First-principles data

compound & space group & functional & remark & magnetization M [μB/atom] \\
\hline
Ni2Fe3Nb(PO4)6 & R3 & r2SCAN+U & the magnetic order is undecided & 0.03 \\
Y2MgS4 & Pnma & r2SCAN & - & 0.00 \\
YMoC2 & Pnma & r2SCAN & - & 0.00 \\
SrCaSn & Pnma & HSE06 & - & 0.00 \\
YGa15Al16As32 & I-42m & r2SCANh & - & 0.00 \\
In5S7 & C2/m & r2SCAN & - & 0.00 \\
Ni5ZrO4(BO3)2 & Pnma & r2SCAN+U & - & 0.00 \\
Na2Sn2Se3 & P21/c & r2SCAN & - & 0.00 \\
Mg2Ag5Al & P4/mmm & LDA & - & 0.00 \\
YCu3O4 & Pm-3n & r2SCAN & - & 0.00 \\
Y6Bi17RhO36 & P1 & r2SCAN & the magnetic order is undecided & 0.03 \\
MgV3O6 & P1 & r2SCAN+U & - & 0.50 \\
Mg15ZnGa8P8N32 & P1 & r2SCANh & - & 0.00 \\
Li9Nb14S28 & P-1 & r2SCAN & - & 0.00 \\
Y18Cu6TiSi5S42 & R3 & r2SCANh & - & 0.00 \\
CuCd2GaS4 & Cm & HSE06 & - & 0.00 \\
Nd2CoGe2 & C2/m & PBEsol & 4f moments left out & 0.00 \\
Pr3TmO6 & R-3 & r2SCAN & 4f moments left out & 0.00 \\
Mg3Al14O24 & Cm & r2SCAN+rVV10 & - & 0.00 \\
CaPb7Ti8O24 & P4mm & B3LYP & - & 0.00 \\
Cs7BaPd4I24 & Fmm2 & HSEsol & - & 0.03 \\
Ag2ZnGeS4 & Pmn21 & r2SCAN+rVV10 & - & 0.00 \\
Sr3ZnNb2O9 & P-3m1 & r2SCAN & - & 0.00 \\
Y6ZnBi2 & P-62m & r2SCAN & - & 0.68 \\
Ba7La16Cu4CoPt4O40 & P1 & r2SCAN+U & the magnetic order is undecided & 0.01 \\
LaPt5Ge3 & Cmcm & r2SCAN & - & 0.00 \\
Co8ScO4(PO4)3F4 & P1 & r2SCAN+U & - & 0.00 \\
CaIr2B2 & Fddd & r2SCAN & - & 0.00 \\
CaCrO3 & Pnma & HSE06 & - & 0.00 \\
TaRe & Pm-3m & r2SCAN & - & 0.00 \\
Hf3Pb & I4/mmm & r2SCAN & - & 0.00 \\
PbMg2F6 & P-31m & r2SCAN+rVV10 & - & 0.00 \\